{"formula": "O vacancy near the amorphous Al2O3/amorphous SiO2 interface", "case": "2.6 Å into the amorphous Al2O3 from interface 1, at a site bonded to 3 Al, Fermi level at the VBM of amorphous Al2O3, against O2 molecules", "xc": "HSE06", "remark": "one site in one model; a nearby site is lower; a lower state of another sort isn't counted; not converged with the cell's size; a lower structure may be missing; not checked against measurements", "E_form(q = +2) [eV]": -0.91}
{"formula": "cyclic C(C(C)(CH))CHCHC(CH2)CHCH adsorbed on Ru(0001)", "xc": "rev-vdW-DF2", "remark": "this method missed its lab check", "formation energy (reference species: CH4(g), H2(g)) [eV]": 8.50}
{"formula": "Ir(111) with adsorbed OBO", "xc": "RPBE//rev-vdW-DF2", "remark": "the same calculation in rev-vdW-DF2 missed its lab check", "formation energy referenced to gas-phase H2O, BH3 and H2 [eV]": -1.38}
{"formula": "Ti(NH3)I4 on N/Ti-terminated TiN(100)", "xc": "optB88-vdW//rev-vdW-DF2", "remark": "the same calculation in rev-vdW-DF2 missed its lab check", "ΔE_form (ref. Ti(s), HI(g), NH3(g), H2(g)) [eV]": -9.58}